Computed values

- monoclinic SnS2O6F2 (space group No. 14): r²SCAN+rVV10 shifted to the HSE06 gap onset of direct absorption at 1 per μm 5.81 eV, computed onset above band gap 0.19 eV, onset of direct absorption at 10 per μm 5.98 eV, direct absorption at 589 nm 0.00 per μm, efficiency of an ideal solar cell 0.5 μm thick by direct absorption 0.0 %
- CsSmP4O12 (space group P21/c): r²SCAN shifted to the HSE06 gap (remark: 4f levels left out) onset of direct absorption at 1 per μm 8.00 eV, computed onset above band gap 0.41 eV, onset of direct absorption at 10 per μm 8.33 eV, direct absorption at 589 nm 0.00 per μm, efficiency of an ideal solar cell 0.5 μm thick by direct absorption 0.0 %